Computed values

* CoAgPtNiAl4 in Pmmm, 1 + 1 superlattice: rVV10 DOS within ~0.4 eV of EF 0.443 states/eV per atom, near-EF spin polarization -8.50 %, highest spin magnetic moment among all atomic sites 0.448 Bohr magnetons
* HfZrZnN in No. 38, (1,1) superlattice: PET-OMat-S (machine-learned potential) B0 138 GPa